Simulation summary

Formula, Space group, experiment, Theory, Result
RbGaSnTe4, P4/nbm, -, r2SCAN+rVV10, volume 38.1 Å³/atom
BiOF, P4/nmm, "density 9.21 g/cm³ (zavaritskite, calculated from X-ray cell)", PBE, density 9.80 g/cm³; energy above competing phases 171 meV/atom; cohesive energy 3.90 eV/atom